1. gas-phase dissociation CF2ClCF2Cl⁺ (much stretched) → CF2ClCF2⁺ + Cl, parent molecule: 1,2-dichlorotetrafluoroethane: ωB97M-V//ωB97X-D3(BJ) (remark: not checked against measurements; DFT may falsely share the charge between the ion's pieces) dissociation energy at 0 K 1.03 eV
2. a-Al2O3 slab with 7.2 surface OH per nm², trimethylaluminium adsorbed, 1.11 nm² cell: transition-state theory on r2SCAN+rVV10 (remark: not checked against measurements; includes a surface proton's move; one patch of a glass that a learned potential made; the slab has a lower form) Arrhenius activation energy Ea,des for desorption of the intact molecule, T = 250 °C 1.76 eV, log10 A (s⁻¹), molecular desorption, 250 °C 18.7, 150 °C rate constant for desorption as the intact molecule, as log10(k/s⁻¹) -2.3, 250 °C rate constant for desorption as the intact molecule, as log10(k/s⁻¹) 1.7, 350 °C rate constant for desorption as the intact molecule, as log10(k/s⁻¹) 4.4, 450 °C rate constant for desorption as the intact molecule, as log10(k/s⁻¹) 6.4
3. Ta2Si (I4/mcm), Ta on Si's site: RPBE + dilute-defect thermodynamics (remark: not checked against measurements) effective formation energy at 300 °C in the stoichiometric crystal 3.32 eV, effective defect formation energy E_f,eff from the local Arrhenius slope of concentration at 300 °C, off-stoichiometric with 0.2 at.% excess Si 5.73 eV, effective defect formation energy E_f,eff from the local Arrhenius slope of concentration at 300 °C, off-stoichiometric with 0.2 at.% excess Ta -0.02 eV
4. gas-phase reaction [InCl2I]2 → 2 InCl2I: a collision-limit estimate on r2SCAN-D4//PBE0-D3(BJ) (remark: not checked against measurements) log10 of an upper bound on the high-pressure rate constant in s⁻¹ at 200 °C 5.5, log10 of an upper bound on the high-pressure rate constant in s⁻¹ at 300 °C 7.9, log10 of an upper bound on the high-pressure rate constant in s⁻¹ at 400 °C 9.6
5. one Y atom on a free-standing graphene membrane from which one C atom has been removed: HSE06+rVV10 on r2SCAN+rVV10 geometries (remark: the same calculation in r2SCAN+rVV10 missed its lab check) adsorption energy at the most stable site, relative to the isolated atom (positive = bound) 6.51 eV, ETS (through-sheet penetration, free atom = 0) -0.90 eV, energy of the lowest-energy site referenced to the adatom on the pristine sheet -4.82 eV, relative energy of the pass-through transition state (zero: adatom on pristine sheet) 0.79 eV
6. bare (111) surface of Cu2O, ordered monolayer of the phosphonic acid C6H6F9O3P (R-PO(OH)2 → RPO3H* + H*, R = 1H,1H,2H,2H-perfluorohexyl, H* on a surface anion), 1.61 molecules per nm², 1 per cell: rev-vdW-DF2 (remark: a non-stoichiometric surface may be more stable; protons moved, so the layer isn't quite the equation's product; includes a rearrangement of the surface) number of gauche torsions along the tails, Ng 0 per cell, average number of bonds between adsorbate and surface, Nb 1 per molecule, length of the bond between the molecule's oxygen atom and the surface copper atom 1.84 Å
7. vacancy-compensated Ca-doped zinc-blende Al0.75Sc0.25N (18.8% of cation sites substituted, 6.25% of N sites vacant), stress-free, one quasi-random Al27Sc12Ca9N45 cell: r2SCAN+rVV10 effective coordination number of N 3.4, average bond length of N 1.956 Å
8. pristine Al(111), Hf atom (in C6H18HfN3; bonded to 3 N, and to 3 Al of the surface) of the adsorbed product of the step Hf(NMe2)4 → Hf(NMe2)3* + NMe2*, coverage 0.91 per nm²: r2SCAN+rVV10 (remark: the product may have lower forms) smallest bonded Hf–N distance 2.02 Å, largest bond length d(Hf–N) 2.23 Å, closest Hf–Al contact distance to the surface 2.91 Å, distance from Hf to the farthest surface Al atom bonded to it 3.24 Å, vertical position with respect to the top non-H surface atom prior to adsorption 2.5 Å
9. rock-salt niobium monocarbide: r2SCAN + spin-orbit coupling (remark: not checked against measurements) ballistic conductance per unit area across the (001) plane 0.921 ×10¹⁵ S/m², ballistic conductance per unit area across the (110) plane 1.06 ×10¹⁵ S/m², ballistic conductance per unit area across the (111) plane 1.11 ×10¹⁵ S/m², ballistic conductance per area, mean over all planes 1.05 ×10¹⁵ S/m²
10. amorphous Si3N4 with 4.3 F and 4.3 NH per nm², reaction HfCp(NMe2)3 → Hf(C5H5)(NMe2)2* + NMe2* (opening one of the surface's Si-N bonds; HfCp(NMe2)3 = (cyclopentadienyl)tris(dimethylamido)hafnium), 1.16 nm² cell: r2SCAN+rVV10 (remark: not checked against measurements; its edge-sharing tetrahedra may be unusually reactive; one patch of a glass that a learned potential made; the slab has a lower form) ΔEr for forming the adsorbed products from the non-interacting reactants -1.10 eV
11. polar orthorhombic (Pca21) ZrO2 with Ti on 25% of the cation sites, stress-free, one quasi-random Zr24Ti8O64 cell, uniform polarization reversal through the tetragonal structure: HSE06 on r2SCAN+rVV10 geometries (remark: not checked against measurements; the tetragonal structure is distorted; the reversed state isn't stable) barrier toward the tetragonal phase 3.5 meV per formula unit
12. Pca2₁ HfO2 with 3.12% Sr on cation sites, compensated by vacancies on 1.56% of O sites, (001) film at +1% biaxial strain, one quasi-random Hf31SrO63 cell, uniform polarization reversal with oxygen crossing the cation planes, through Pbcm: r2SCAN meta-GGA (remark: the same calculation in r2SCAN+rVV10 missed its lab check; real films switch at far lower fields) forward intrinsic coercive field (maximum-slope estimate from the switching path) 19.0 MV/cm, intrinsic Ec from the steepest slope of the path (backward) 18.5 MV/cm
13. gaseous SiHMe⁺, doublet, cation of: hydrido(methyl)silicon: ωB97X-D3(BJ) energy of zero-point vibrations 1.145 eV, smallest harmonic wavenumber 154 cm^-1, highest normal-mode frequency (harmonic) 3182 cm^-1
14. H adatom on a bare Ru(10-10) slab, coverage 1.09 per nm²: vdW-DF2 shortest H-Ru bond length between adsorbate and surface 1.84 Å
15. monoclinic (P21/c) ZrO2 with Y on 12.5% of the cation sites, Ce on 6.25% of the cation sites and compensating vacancies on 3.12% of the O sites, stress-free, one quasi-random Zr26Y4Ce2O62 cell: r2SCAN meta-GGA (remark: not checked against measurements) calculated bandgap (counting any defect levels) 2.19 eV
16. bare Pt(111), dimethylbis(methylcyclopentadienyl)hafnium adsorbed, 1.07 nm² cell, gas at 10 Pa: transition-state theory on r2SCAN+rVV10 (remark: a lower, reacted state exists; its electronic state is in doubt) log10 θeq of the intact molecule at 250 °C, neglecting reactions 0.0
17. rutile-phase TiO2 containing 1 Sr in place of Ti and 1 vacant O site per 16 formula units, lowest arrangement found, stress-free, space group Cm, the ideal rutile cell's axes a ≤ b: DFT (PBEsol) (remark: the same calculation in r2SCAN+rVV10 missed its lab check; the rutile cell is partly reconstructed; the rutile cell can't hold a distortion that may lower it; the cell is polar, so this may be a frozen ferroelectric's response; undoped rutile TiO2 comes out much too soft) soft TO mode frequency for E ∥ a 60 cm^-1, soft-mode frequency along the b axis 60 cm^-1, soft TO mode frequency for E ∥ c 77 cm^-1, soft-mode dielectric strength normalised to the sum over all polar phonons (E ∥ a) 0.27, fraction of the b-axis ionic permittivity due to the soft mode 0.27, fractional soft-mode contribution to ε_ion along c 0.14
18. reaction CH3C(CH)OH* → CH3C(C)OH* + H* on Ru/Si-terminated CsCl-type RuSi(110): rev-vdW-DF2 (remark: not checked against measurements) reaction energy at infinite separation of the adsorbed species -0.13 eV
19. ordered Hf0.5Zr0.5O2 (Pc), substitutional Ga on the Hf site (Ga_{Hf}), polar orthorhombic phase, Hf and Zr in alternate (001) planes, charge +1, spin 1, about C1 symmetry, nucleus: Zr with 7 O at 2.02 to 2.35 Å, 2.35 Å from the atom with the most spin: DD-PBE0 on HSE06 geometries (remark: a lower, rearranged state exists) quadrupole interaction constant eQV_zz/h for zirconium-91 -42.9 MHz, Voronoi atomic spin population ρ -0.010 electrons
20. I_W in WSi2(112) (tetragonal, Si-terminated, site depth 5.1 Å): r2SCAN+rVV10 on rescaled rev-vdW-DF2 geometries (remark: the same calculation in rev-vdW-DF2 missed its lab check on pure metals; metastable, as a structure with a displaced host atom lies lower) formation energy of substitutional I on the W site relative to HI(g) − 1/2 H2(g) and W(s) 8.16 eV
21. the CsCl-type RhAl(110) / 8 C atoms per nm² / CsCl-type RhAl(110) junction, listed from the bottom up, close-packed rows parallel: r2SCAN meta-GGA (remark: an idealized interface) mean Bader partial charge of C in the interlayer -0.82 e, shortest carbon-aluminum distance 2.02 Å, shortest carbon-rhodium distance 2.01 Å
22. Cu (copper) (Fm-3m), in compression along [110], other stresses relaxed: RPBE true stress in compression at 0.8% strain 1.09 GPa, true stress in compression at 2% strain 3.03 GPa, true stress in compression at 4% strain 7.11 GPa, true stress in compression at 6% strain 12.4 GPa
23. C substituting for Si at the coincidence interface of tetragonal WSi2(110) with Si-terminated 3C-SiC(111), substituting on the most open Si site, one solute atom per 0.71 nm², matched at 4:9 surface cells, rotated by 0.2°, SiC strained by -1.7% and -2.5%: r2SCAN meta-GGA (remark: not checked against measurements; an idealized interface, with no sites tried inside the SiC; a lower, rearranged form isn't counted) segregation energy E_seg (zero: solute substituting in bulk WSi2, negative: bound) -1.70 eV
24. amorphous Si30B8O72 (borosilicate glass, 4 B : 15 Si), one Ar atom, at one cell's lowest site, centred 3.39 Å from the nearest atom of the undisturbed glass, closest contact Ar to O 3.41 Å: rev-vdW-DF2 on r2SCAN+rVV10 geometries (remark: not checked against measurements; the glass is a bond-switching model) solution energy (relative to the free gas, negative if bound) -0.27 eV